Compound	Space group	Theory	σSH (r2SCAN) [ħ/e S/cm]	SHC for spin along the spin-current direction (r2SCAN) [ħ/e S/cm]
CaPt4Ge2	P42/mnm	r2SCAN, intrinsic part, bands filled at 300 K	448	190